HISS run on interstitially incorporated H close to where an amorphous Al2O3 film meets bixbyite-phase In2O3(001), 7.3 Å into the bixbyite In2O3 from interface 1, bonded to 1 O at charge +1, bonded to 2 In at charge -1 (remark: one site in one model; shallow levels aren't counted; its depth differs with its charge) finished: stable charge across the gap of bixbyite In2O3 = 1 e